First-principles data

According to ωB97M-V/SMD//B3LYP-D4, the breaking of the silicon-silicon bond in Si(SiH3)3-SiH3 (a molecular model of silicon) by the OH⁻ ion in water (3 further explicit waters, etchant at 1 mol/L, direct path with no adduct) (remark: this method missed its lab check) has a Gibbs energy barrier at 25 °C (largest rise from the reactants or any minimum reached first) of 65.4 kJ/mol, a log10 of the Eyring rate per bond in s⁻¹ (25 °C, 1 mol/L of etchant) of 1.3 and a log10 of the second-order Eyring rate constant per bond in L mol⁻¹ s⁻¹ (25 °C, dilute limit) of 1.3.
According to scalar-relativistic MP2, an isolated neutral Fe–Ba atom pair (lowest electronic state found, spin-unrestricted) (remark: unlike r2SCAN's) has a net number of unpaired spins (0.4 Å apart) of 2 and a net number of unpaired spins (0.5 Å apart) of 2.
At the PBE0-D3(BJ)//ωB97X-D3(BJ) level, the gas-phase dissociative electron attachment e⁻ + TeH(iPr) → Te(iPr) + H⁻ (remark: not checked against measurements; a structure keeps a stray imaginary mode) shows a thermochemical threshold energy at 0 K of 2.06 eV.
According to RPBE//r2SCAN+rVV10, the reaction Ga* + 3 F* + CH3OH(g) → Ga vacancy + GaF2(OCH3)(g) + HF(g) at a top Ga atom (originally bonded to 5 F) on GaF3(01-12) (5-fold-coordinated site) (2.01 nm² cell) (remark: r2SCAN+rVV10 missed its lab check on which materials etch) has an overall reaction energy per atom removed of 2.53 eV.